Simulation summary

yttrium copper silicide YCuSi₃ (#10) / HSEsol / theoretical E_gap: 0.00 eV
Hf2TaSe6 (R-3), sheet, 3 layers / HSE06+D3(BJ) / theoretical E_gap: 0.00 eV
LaZnAl (Pnma) / GGA-PBEsol / theoretical E_gap: 0.00 eV
Rb₂TeSe₂ (#36) / SG4 / theoretical E_gap: 0.67 eV
BaSrMgAs2 (Cmc21), (100) surface, 9.0 Å film / N12-SX / theoretical E_gap: 1.16 eV
ZnAgCuSiS₄ (#82) / GGA-PBEsol / theoretical E_gap: 1.51 eV
Ta2Ru (I4/mmm), (001) surface, 9.7 Å film / HISS+SOC / theoretical E_gap: 0.00 eV
scandium chromium carbide Sc₂CrC₂ (#12) / vdW-DF3-opt1 / theoretical E_gap: 0.00 eV
cobalt digermanide, (100)-oriented film, around 7 Å in thickness / HSE / theoretical E_gap: 0.00 eV
(0 1 0)-oriented Sn₃GeSi₂ surface (#8), H-terminated 6.4 Å slab / HISS / theoretical E_gap: 2.16 eV
ScBi2S4Cl (C2/m), (010) surface, 5.9 Å film / HSE / theoretical E_gap: 1.70 eV
actinium thallium selenide AcTlSe₂ (#166), (112̄0) face, 9.0 Å thick film / GGA-PBEsol / theoretical E_gap: 1.77 eV
Ag-Cu compound Ag₃Cu₄ (#139), (1 0 0) face, 5.7 Å thick film / HSE / theoretical E_gap: 0.00 eV
MoSeTe (#58), freestanding sheet, 3 layers thick / HSEsol / theoretical E_gap: 1.43 eV
Ni-Zn-Al compound NiZnAl₄ (#141), (1 1 0) face, 6.1 Å thick film / GGA-PBEsol / theoretical E_gap: 0.00 eV
La-Ce-Sn-Bi compound La₂CeSn₃Bi₆ (#12) / LDA / theoretical E_gap: 0.00 eV
ThIrSi3 (I4mm), (100) surface, 8.5 Å film / HSEsol / theoretical E_gap: 0.00 eV [lab value: bulk ThIrSi3 (tI10, I4mm): band gap 0 eV (a metal, no gap)]
Ti-Pd compound Ti₂Pd₃ (#63), (1 0 0) face, 21.1 Å thick film / r²SCAN / theoretical E_gap: 0.00 eV
Sr2Cu2HfSe5 (C2/m) / HISS+SOC / theoretical E_gap: 1.01 eV
Cd5S3Se2 (Cm), (010) surface, 6.3 Å film / GGA-PBEsol / theoretical E_gap: 1.63 eV
zinc molybdenum nitride ZnMoN₂ (#186) / HSE / theoretical E_gap: 0.55 eV
(1 0 0)-oriented BaSbO₂Cl surface (#63), 8.7 Å thick film / sX-LDA / theoretical E_gap: 2.27 eV
MgGeSb₂ (#122) / LC-ωPBE / theoretical E_gap: 5.06 eV
Mn-Fe compound MnFe₈ (#139), (1 1 0) face, 17.7 Å thick film / GGA-PBEsol / theoretical E_gap: 0.00 eV